Simulation summary

formula & space group & case & theory & remark & result \\
\hline
Bi2Si3O9 & P63/m & hydrogen-on-oxygen substitution (HO) (next to 2 Si), 1 of 18 replaced & r2SCAN & - & theoretical max. energy gap near E_F 3.332 eV; theoretical highest occupied to lowest unoccupied eigenvalue gap 0.000 eV \\
Ga2SeS & Pm & sheet, 1 layer & HSE12s & - & EA 3.52 eV \\
tetragonal Cu3AsS4 & - & selenium-on-copper substitution (SeCu) (site 1 of 2), 1 of 12 replaced & r2SCAN+D4 & - & substitutional energy 2.43 eV \\
CdZn7SeTe7 & Pm & neutral tellurium vacancy (VTe) (site 3 of 7), 32-atom supercell & r2SCAN & - & average nearest-neighbor outward relaxation at the defect site -0.100 Å; max. displacement of host atoms 1.277 Å \\
ullmannite-type IrSbSe & P213 & bismuth-on-antimony substitution (BiSb), 1 of 8 replaced & LAK & - & theoretical max. energy gap near E_F 1.388 eV; theoretical highest occupied to lowest unoccupied eigenvalue gap 1.388 eV \\
NaLiZnO2 & C2/m & - & PBEsol & - & electron effective mass m* 0.35 m₀ \\
Y2Pt3CuGe4 & P-4m2 & neutral yttrium vacancy (VY), 30-atom supercell & r2SCAN & - & D(E) averaged from about 0.4 eV below to about 0.4 eV above E_F 0.431 states/eV per atom \\
BeAg2SnS4 & I-4 & (100) surface, 5.6 Å film & HISS & - & VBM depth below vacuum 6.45 eV \\
(100)-oriented Zr4RhGe surface & I422 & 9.8 Å thick film & HISS+SOC & - & vacuum work function 3.07 eV \\
YPdBC & - & (100) film, about 9 Å thick (on the ordered crystal's own axes) & r2SCAN & - & D(E) averaged from about 0.2 eV below to about 0.2 eV above E_F 0.210 states/eV per atom \\
(010)-oriented IrAl3 surface & Cmcm & 9.5 Å thick film & r2SCAN & - & ⟨d_NN⟩ 2.550 Å; vertical distance between the film's topmost and bottommost nuclei 8.339 Å; minimum nearest-neighbour distance 2.515 Å \\
(10-10)-oriented Ca2Pd6Ge3 surface & P-62m & 6.3 Å thick film & PBEsol & - & vacuum work function 3.45 eV \\
ZrRuPdGa & I-4m2 & neutral ruthenium antisite on the palladium site (RuPd), pure-element reservoirs, 32-atom supercell & SCAN+rVV10 & doubtful: it includes the strain energy of another functional's geometry & defect formation energy 0.31 eV \\
(110)-oriented Y2V2O7 surface & C2/m & 5.3 Å thick film & r2SCAN+D3(BJ) & - & maximum local spin moment 0.803 μB \\
(10-10)-oriented Sc3Ru3BP2 surface & P-62m & 16.9 Å thick film & HSE06 & - & theoretical VBM–CBM gap 0.00 eV \\
HfWO5 & Pm & neutral tungsten vacancy (VW) (site 2 of 2), 28-atom supercell & r2SCAN & - & average nearest-neighbor outward relaxation at the defect site 0.281 Å; max. displacement of host atoms 0.548 Å \\
Ba4Mg2RhCu & P-6m2 & neutral rhodium antisite on the magnesium site (RhMg) (next to 3 Cu), 32-atom supercell & HSE06 & - & D(E) averaged from about 0.4 eV below to about 0.4 eV above E_F 0.646 states/eV per atom \\
(101)-oriented Sc5RhAg4 surface & P4/mmm & 13.0 Å thick film & r2SCAN & - & E_surf 1.42 J/m^2 \\
Zn4AlIn3N4O4 & P1 & - & N12-SX & - & median of the optical transition energies 8.110 eV \\
W3MoC4 & - & (100)-oriented slab, ~7 Å slab cut parallel to {11-20} of the hexagonal parent structure, with Nb occupying the outermost Mo sites & LDA & doubtful & D(E) averaged from about 0.2 eV below to about 0.2 eV above E_F 0.459 states/eV per atom \\
InAl3P3Sb & Cm & - & HSE06 & - & theoretical VBM–CBM gap 1.07 eV \\
La2Ni2O5 & P42/m & (110) surface, 9.3 Å film & PBEsol+U & doubtful: it includes the strain energy of another functional's geometry & E_surf 1.36 J/m^2 \\
Ti3InN2 & P63/mmc & neutral hydrogen interstitial defect (H(i)), pure-element reservoirs, 48-atom supercell & HSE06 & doubtful: it includes the strain energy of another functional's geometry & defect formation energy 0.52 eV \\
dizirconium carbide & P-3m1 & neutral zirconium self-interstitial (Zr(i)), 27-atom supercell & rev-vdW-DF2 & - & D(E) averaged from about 0.4 eV below to about 0.4 eV above E_F 0.878 states/eV per atom \\
ilmenite CdSnO3 & R-3 & Rh substituting for Sn, 1 in 8 & HSE06 & doubtful: it includes the strain energy of another functional's geometry & substitutional energy 3.19 eV \\
Pb4SnSe3TeS & Pm & - & PBEsol & - & average distance between Te and its 6 nearest neighbours 3.137 Å; average distance between S and its 6 nearest neighbours 3.044 Å \\
Ag5InF8 & I-4 & neutral silver vacancy (VAg) (4-fold site), 28-atom supercell & HSE06 & doubtful & theoretical max. energy gap near E_F 2.178 eV \\
trimanganese dinitride & I4/mmm & bismuth-on-manganese substitution (BiMn) (5-fold site), 1 of 24 replaced & PBEsol & - & D(E) averaged from about 0.4 eV below to about 0.4 eV above E_F 0.648 states/eV per atom; spin polarization P close to the Fermi level -15.48 %; total spin moment per cell 7.656 μB; maximum local spin moment 2.634 μB \\
CoNiAs & F-43m & - & r2SCAN & - & D(E) averaged from about 0.4 eV below to about 0.4 eV above E_F 0.699 states/eV per atom \\
LaSc2O4 & I41/amd & Mo substituting for Sc, 1 in 8 & PBEsol & - & substitutional energy 4.36 eV \\
Ti4Mo4C3N5 & P3m1 & - & LDA & doubtful: it includes the strain energy of another functional's geometry & formation energy -0.99 eV atom⁻¹ \\
LiNbO3-type O$_3$SnZn & R3c & boron atom occupying a zinc lattice site, 1 in 8 & SevenNet-0 (machine-learned potential) & - & substitutional energy -0.68 eV \\